Calculated properties

1. InCu₃Sb₂ (#63): HSE06 D(E) averaged from about 0.4 eV below to about 0.4 eV above E_F 0.293 states/eV per atom
2. In5GaAl2Sb8 (Cm), +1% biaxial strain in the (001) plane: PBEsol D(E) averaged from about 0.4 eV below to about 0.4 eV above E_F 0.387 states/eV per atom, mean in-plane stress (negative in compression) 1.450 GPa
3. Ni₁₂Pd₃Mn (#123): HSE06 D(E) averaged from about 0.4 eV below to about 0.4 eV above E_F 0.367 states/eV per atom, spin polarisation near the Fermi level -38.44 %, maximum atom-resolved spin moment 3.908 Bohr magnetons
4. AlGaNAs (Pmm2), Pmm2 order with 22% unlike pairs: MS0 D(E) averaged from about 0.4 eV below to about 0.4 eV above E_F 0.126 states/eV per atom, total energy with respect to the Pmm2 configuration with 44% unlike-atom pairs 4.492 meV atom⁻¹
5. Lu₂La₂SiGeO (#65): HSE06 D(E) averaged from about 0.4 eV below to about 0.4 eV above E_F 0.596 states/eV per atom
6. CaCu2O3 (Pmmn), -1% biaxial strain in the (001) plane: MGGAC D(E) averaged from about 0.4 eV below to about 0.4 eV above E_F 0.277 states/eV per atom
7. Cs3RbGa4H4 (Pm): LDA D(E) averaged from about 0.4 eV below to about 0.4 eV above E_F 0.257 states/eV per atom
8. Ni₄EuSb₂ (#140): HSE12s D(E) averaged from about 0.4 eV below to about 0.4 eV above E_F 0.418 states/eV per atom, spin polarisation near the Fermi level -10.56 %, maximum atom-resolved spin moment 6.986 Bohr magnetons